Simulation summary

compound, symmetry, method, N(E) within ~0.4 eV of EF [states/eV per atom]
AlZn₃La₂Ge₄, C222, r2SCAN meta-GGA, 0.358
Al₂AsSb, R3̄m, DFT-LDA, 0.368